NbTi5C6 (P2/m), O substituting for C (site 2 of 4), 1 in 24 by WC → density of states within about 0.4 eV of the Fermi level 0.246 states/eV per atom
NiAgIn4 (P4/mmm) by rev-vdW-DF2 → density of states within about 0.4 eV of the Fermi level 0.418 states/eV per atom
hexagonal aluminum diboride (AlB₂) (P6/mmm), Si-for-Al substitution (SiAl), substitution level 1/8 by OFR2 → density of states within about 0.4 eV of the Fermi level 0.129 states/eV per atom
Ta16V2N9 (C2/m), middle pair by r²SCAN+SOC → density of states within about 0.4 eV of the Fermi level 0.398 states/eV per atom, interaction energy of the pair (negative for attraction) -0.011 eV
tetragonal Zr₄Au₃In (P4/mmm), neutral In on the Zr site (InZr), supercell of 32 atoms by LDA → density of states within about 0.4 eV of the Fermi level 0.925 states/eV per atom
orthorhombic Mn₁₃Fe₃ (Amm2) by BEEF-vdW (remark: doubtful) → density of states within about 0.4 eV of the Fermi level 1.268 states/eV per atom, spin polarisation near the Fermi level 0.04 %, largest spin moment on one atom 3.107 μB
orthorhombic Sr₂Au₄Zn₃Ga (C222) by PBEsol → density of states within about 0.4 eV of the Fermi level 0.423 states/eV per atom
YRhAl4Ge2 (R-3m), neutral Rh-on-Ge antisite, 32-atom cell by M11-L → density of states within about 0.4 eV of the Fermi level 0.303 states/eV per atom